Computed values

Task: estimate the transition-state theory on r2SCAN+rVV10 result for the reaction Mo(CO)6 → MoC6O6* (in which the surface's O-H bond parts) on hydroxylated (-111) surface of monoclinic HfO2 with terminal and bridging OH coverages of 2.3 and 2.3 nm⁻², respectively (supercell area 1.31 nm², p_gas = 10 Pa) (remark: this method missed its lab check on sticking probabilities).
Answer: Arrhenius activation energy at 250 °C, relative to the adsorbed state 0.54 eV, log10(A / s⁻¹) for the reaction from the adsorbed state at 250 °C 11.7, log10 of the rate constant from the adsorbed state in s⁻¹ at 250 °C 6.5, common logarithm of the rate coefficient for the reverse process (per second) at 250 °C 5.6 and log10 of the forward rate per site in s⁻¹ at 250 °C, ignoring the reverse reaction 1.0

Task: estimate the transition-state theory on rev-vdW-DF2//r2SCAN+rVV10 result for the reaction C8H17S* + H2O → OctSH + OH* at a full inhibitor layer of 1-octanethiol (bound by OctSH → C8H17S* + ½ H2; 5.7 per nm²) on pristine Ru(0001) (supercell area 1.57 nm², p_gas = 10 Pa) (remark: r2SCAN+rVV10 missed its lab check on layers' densities and losses).
Answer: Arrhenius activation energy at 250 °C, relative to the adsorbed state 1.75 eV, log10 of the rate constant from the adsorbed state in s⁻¹ at 250 °C -4.6, common logarithm of the rate coefficient for the reverse process (per second) at 250 °C 12.7, Arrhenius activation energy for product desorption into the gas phase at 250 °C 0.88 eV, log10 of the first-order rate constant for desorption of the gaseous product in s⁻¹ at 250 °C 11.7 and log10 of the reaction probability per surface collision at 250 °C -20.3

Task: estimate the transition-state theory on rev-vdW-DF2//r2SCAN+rVV10 result for the reaction O-H* + AlH3(NMe3) → O-AlH2(NMe3)* + H2 (AlH3(NMe3) = trihydrido(trimethylamine)aluminium) on a-SiO2 slab with 4.1 surface OH per nm² (supercell area 1.45 nm², p_gas = 10 Pa) (remark: this method missed its lab check on sticking probabilities; one patch of a glass that a learned potential made; the slab has a lower form).
Answer: Arrhenius activation energy at 250 °C, relative to the adsorbed state 0.35 eV, log10 of the rate constant from the adsorbed state in s⁻¹ at 250 °C 8.4, common logarithm of the rate coefficient for the reverse process (per second) at 250 °C -5.4 and log10 of the reaction probability per surface collision at 250 °C 0.0

Task: estimate the transition-state theory on optB88-vdW//r2SCAN+rVV10 result for the reaction MoCl5 → MoCl4* + Cl* at a full inhibitor layer of pinacolborane (bound by HBpin → BC6H12O2* + ½ H2; 2.7 per nm²), less one molecule per cell, on pristine W(110) (supercell area 1.48 nm², p_gas = 10 Pa) (remark: not checked against measurements; from a constrained structure, not a true saddle; with estimated vibrations).
Answer: Arrhenius activation energy at 400 °C, relative to the adsorbed state 0.66 eV, log10 of the rate constant from the adsorbed state in s⁻¹ at 400 °C 8.3 and log10 of the reaction probability per surface collision at 400 °C 0.0

Task: estimate the transition-state theory on r2SCAN+rVV10 result for the reaction [C4H9S]* + NiCp2 → C5H5* + [C4H9S]Ni(C5H5) (NiCp2 = bis(cyclopentadienyl)nickel) at a full inhibitor layer of butanethiol (bound by BuSH → C4H9S* + ½ H2; 5.6 per nm²), less one molecule per cell, on bare TiN(100) (1.78 nm² cell, gas at 10 Pa) (remark: not checked against measurements; from a constrained structure, not a true saddle; the reference layer relaxed to a lower form; with estimated vibrations).
Answer: Arrhenius activation energy at 250 °C, relative to the adsorbed state 4.22 eV, log10(A / s⁻¹) for the reaction from the adsorbed state at 250 °C 12.9, log10 of the rate constant from the adsorbed state in s⁻¹ at 250 °C -27.7 and log10 of the reaction probability per surface collision at 250 °C -40.8

Q: What does transition-state theory on r2SCAN+rVV10 give for the reaction [C4H9S]* + Si(OH)(OtBu)3 → OH* + [C4H9S]Si(OtBu)3 (Si(OH)(OtBu)3 = tris(tert-butoxy)(hydroxy)silane) at a full inhibitor layer of butanethiol (bound by BuSH → C4H9S* + ½ H2; 5.9 per nm²) on pristine Mo(110) (supercell area 1.54 nm², p_gas = 10 Pa) (remark: not checked against measurements; a surface atom is drawn up, over an unknown barrier; an inhibitor lifts off the surface, over an unknown barrier; from a constrained structure, not a true saddle; with estimated vibrations)?
A: The Arrhenius activation energy at 250 °C, relative to the adsorbed state is 9.01 eV, the log10(A / s⁻¹) for the reaction from the adsorbed state at 250 °C is 12.2, the log10 of the rate constant from the adsorbed state in s⁻¹ at 250 °C is -74.7 and the log10 of the reaction probability per surface collision at 250 °C is -89.2.

Task: estimate the transition-state theory on r2SCAN+rVV10 result for the reaction [C6H6O3P]* + HfCl4 → Cl* + [C6H6O3P]HfCl3* at a full inhibitor layer of phenylphosphonic acid (bound by PhPO3H2 → PC6H6O3* + ½ H2; 4.7 per nm²) on bare Cu(111) (1.48 nm² cell, gas at 10 Pa) (remark: not checked against measurements; a higher saddle may lie on the way; from a constrained structure, not a true saddle; includes a rearrangement of the surface; with estimated vibrations).
Answer: Arrhenius activation energy at 250 °C, relative to the adsorbed state 1.12 eV, log10(A / s⁻¹) for the reaction from the adsorbed state at 250 °C 12.7, log10 of the rate constant from the adsorbed state in s⁻¹ at 250 °C 1.9, common logarithm of the rate coefficient for the reverse process (per second) at 250 °C 8.7 and log10 of the forward rate per site in s⁻¹ at 250 °C, ignoring the reverse reaction -7.3

Task: estimate the transition-state theory on HSE06-D3(BJ)//r2SCAN+rVV10 result for the reaction N-H* + MoCl5 → N-MoCl4* + HCl on NH2/H-terminated Si(100)-(2×1) (one of each per dimer, all NH2 on the same side of the dimer row) (supercell area 1.18 nm², p_gas = 10 Pa) (remark: r2SCAN+rVV10 missed its lab check on sticking probabilities; a higher saddle may lie on the way; includes a rearrangement of the surface; the adsorbed molecule has a nearly broken bond; the saddle covers only part of the step; the saddle may be that of another motion).
Answer: Arrhenius activation energy at 250 °C, relative to the adsorbed state 1.58 eV and log10 of the rate constant from the adsorbed state in s⁻¹ at 250 °C -3.6